Simulation summary

[PBEsol + dilute-defect thermodynamics] Al3Ni (Pnma), Al on Ni's site (remark: not checked against measurements): E_f,eff (low T, stoichiometric composition) = 1.62 eV
[PBEsol + dilute-defect thermodynamics] niobium disilicide (P6222), interstitial silicon (remark: not checked against measurements): E_f,eff (low T, stoichiometric composition) = 3.45 eV
[r²SCAN + dilute-defect thermodynamics] pentamolybdenum trisilicide (I4/mcm), molybdenum vacancy, molybdenum site at Wyckoff position 4b (remark: not checked against measurements): E_f,eff (low T, stoichiometric composition) = 1.14 eV
[PBEsol + dilute-defect thermodynamics] purple gold (Fm-3m), interstitial gold (remark: not checked against measurements): E_f,eff (low T, stoichiometric composition) = 1.27 eV